| Compound | Symmetry | System | lab value | Functional | Remark | Result |
|---|---|---|---|---|---|---|
| zirconium titanium cobalt germanide Zr₃TiCo₄Ge₄ | Pm | - | - | PET-OMat-S (machine-learned potential) | - | bulk elastic modulus 155 GPa |
| Mo₂S₅Se₃Ti₂ | P3m1 | V_{S}⁰ (site 4 of 5), supercell size: 36 atoms, reference: pure elements | - | optPBE-vdW | doubtful: it includes the strain energy of another functional's geometry | defect formation enthalpy ΔHf 3.28 eV |
| intermetallic Ta₆CoSn₂ | P31m | - | - | DFT-r2SCAN | - | a-axis length 7.355 Å; unit-cell parameter c 3.450 Å |
| potassium barium antimonide KBaSb | P31m | Sn_{Sb} (next to 3 Ba and 6 K), 1 of 18 replaced | - | DFT-r2SCAN | - | a-axis length 9.051 Å; unit-cell parameter c 5.214 Å; average distance from the dopant site to its 9 nearest neighbors 3.566 Å; volume change per atom 0.276 % |
| intermetallic Pt₃Al | P4/mbm | Na_{Pt} (site 3 of 3), 1 of 24 replaced | - | DFT-HSE06 | doubtful: a label or description may not fit the structure that was computed | substitution energy 1.11 eV |
| indium gallium aluminum phosphide In₂GaAlP₄ | P4̄m2 | - | Al0.25Ga0.25In0.5P (alloy, F-43m): band gap = 2.25 eV (disordered alloy, at direct-indirect crossover composition) | DFT (LDA) | - | calculated largest Eg near the Fermi energy 1.230 eV; calculated electronic gap between occupied and empty levels 1.230 eV |
| intermetallic TaTiCo₆ | Cmmm | - | - | DFT-PBEsol | - | average DOS within approximately ±0.4 eV of the Fermi level 1.265 states/eV per atom; spin polarisation near the Fermi level -36.50 %; max. atomic spin moment ms 1.037 μB; alloy formation enthalpy from the I4/mmm parent compounds TiCo₃ and TaCo₃ 2.781 meV per atom |
| tantalum tungsten nitride TaWN | P31m | S_{N} (site 2 of 2), 1 of 9 replaced | - | DFT-PBEsol | - | substitution energy 3.20 eV |
| intermetallic Au₃In | Pm3̄m | V_{Au}⁰, 32-atom simulation cell, Au-rich chemical potentials | - | DFT (LDA) | doubtful: it includes the strain energy of another functional's geometry | defect formation enthalpy ΔHf 0.75 eV |
| cadmium mercury zinc telluride Cd₃HgZn₂Te₆ | P1 | - | - | DFT-r2SCAN | - | calculated largest Eg near the Fermi energy 0.896 eV; calculated electronic gap between occupied and empty levels 0.896 eV |
| MgIrZn | Imma | Au substituting for Ir, 8.33% Au | - | DFT-PBEsol | - | average DOS within approximately ±0.4 eV of the Fermi level 0.500 states/eV per atom |
| MoNiB2 | P21/m | (010) surface, 4.5 Å film | - | r2SCAN+rVV10 | - | calculated band-gap energy 0.00 eV |
| SrRh4Si3 | P4/mmm | neutral Si interstitial, 32-atom cell, from the pure elements | - | PET-OMat-S (machine-learned potential) | - | defect formation enthalpy ΔHf -0.82 eV |
| Ga3Al2B3P8 | P222 | Ge substituting for Ga (site 2 of 2), 1 in 6 | - | DFT-HSE06 | doubtful | total spin moment per cell 0.000 μB; max. atomic spin moment ms 0.000 μB |
| Si5C3 | I-42m | - | - | BEEF-vdW | - | formation enthalpy 0.07 eV atom⁻¹ |
| HfO₇Sc₂Si | Cm | - | - | MACE-MPA-0 (machine-learned potential) | - | isotropic shear modulus μ (Hill approximation) 43.30 GPa; isotropic Young's modulus in the Voigt–Reuss–Hill (VRH) scheme 116.1 GPa; Poisson's ratio (Voigt–Reuss–Hill average) 0.341 |
| Ti2Pt2Se5Te3 | P3m1 | neutral Se vacancy (site 1 of 5), 36-atom cell | - | DFT (LDA) | - | average DOS within approximately ±0.4 eV of the Fermi level 0.530 states/eV per atom; spin polarisation near the Fermi level 13.06 %; total spin moment per cell 2.066 μB; max. atomic spin moment ms 0.655 μB |
| MgCu2In | Fm-3m | (110) surface, 11.1 Å film | - | DFT-r2SCAN | - | average DOS within approximately ±0.2 eV of the Fermi level 0.285 states/eV per atom |
| ScPdAg | Cmcm | neutral Ag-on-Pd antisite, 36-atom cell, from the pure elements | - | DFT-r2SCAN | - | defect formation enthalpy ΔHf 1.27 eV |
| (112̄0)-oriented Al₂In₃P₃Sb₂ surface | R3m | thickness t = 8.4 Å | - | HSEsol | - | CBM depth below vacuum 3.84 eV |
| (100)-oriented intermetallic Ta₂NbWRu₂ surface | Cmmm | thickness t = 4.4 Å | - | HISS | - | average DOS within approximately ±0.2 eV of the Fermi level 0.644 states/eV per atom |
| intermetallic NbNi | P4/mmm | - | - | DFT (LDA) | - | calculated band-gap energy 0.00 eV |
| Ni6GaAl5 | Cmmm | (010) surface, 18.3 Å film | - | DFT-r2SCAN | - | calculated band-gap energy 0.00 eV |
| CsZnCdBO3Cl2 | R3 | - | - | SevenNet-l3i5 (machine-learned potential) | - | bulk elastic modulus 24 GPa |